Calculated properties

| compound | space group | system | functional | result |
|---|---|---|---|---|
| NbCrCSi | Pmm2, #25 | - | MACE-MPA-0 (machine-learned potential) | bulk modulus 215 GPa |
| LiCoOSe | R3m, #160 | at 6 GPa | DFT (PBEsol) | calculated band gap 0.37 eV |